Computed values

Compound & System & Theory & Remark & Shortest As-Co distance from the solute [Å] & Shortest As-Ti distance from the solute [Å] & Shortest As-Si distance from the solute [Å] & Voronoi volume of the As solute [Å³] \\
\hline
As on Si sites at the coincidence-matched Ti(0001)/B20 CoSi(001) interface & most stable site, solute coverage 1 per 1.15 nm², surface-cell ratio 6:15, rotation angle 0°, Ti strain 3.4% and -0.5% & DFT (r2SCAN) & an idealized interface, with no sites tried inside the Ti; the partner has distorted; r2SCAN probably overstates its magnetism; a lower structure may exist; a lower, rearranged form isn't counted; may not be fully relaxed; the host has moments that may be an artifact; the interface was relaxed in a higher electronic state & 2.40 & 2.51 & 2.75 & 13.1 \\